near-interface Si dangling bond with three N back-bonds at Si3N4 on both polar faces of GaN, 5.1 Å into the amorphous Si3N4 from interface 2, the N face, (000-1), of GaN against Si3N4, total charge 0, reaction: Si-H + H′2 → Si-H′ + HH′; DFT-r2SCAN (remark: one path at one site in one model; not checked against measurements); IS energy vs. isolated neutral passivated site + H2(g): 0.46 eV; energy of the final configuration relative to an isolated uncharged passivated centre and one H2 molecule in vacuum: 0.46 eV